Calculated properties

According to GGA-PBE, Zr<sub>3</sub>Nb<sub>3</sub>Ga<sub>2</sub> (space group Pmm2, no. 25) has a density of states within about 0.2 eV of the Fermi level of 1.245 states/eV per atom.